First-principles data

[one-shot HSE06 on r2SCAN+rVV10 orbitals and geometries] unsupported (011) nanosheet comprising 8 cationic layers of orthorhombic Pca21-Hf0.5Zr0.5O2, both faces modified, each with 3 × (2 F replacing one O) per 37 Å² cell, Hf and Zr occupying alternate planes, polar along c (remark: not checked against measurements; includes the effect of the field from its faces' net charge): energy above the monoclinic bulk (space group P21/c), with HF and H2O referenced to the free molecules at 0 K = -155.3 meV per cation
[one-shot HSE06 on r2SCAN+rVV10 orbitals and geometries] substrate-free HfO2 film 5 cation layers thick, cut parallel to the (101) plane of the tetragonal P42/nmc crystal, indices based on a 3.6 × 3.6 × 5.2 Å unit cell, F substituted for 4 O per 45 Å² on each face, 2 F per O removed (remark: not checked against measurements; it may have no barrier to the lower form; only metastable): energy above the monoclinic bulk (space group P21/c), with HF and H2O referenced to the free molecules at 0 K = -85.1 meV per cation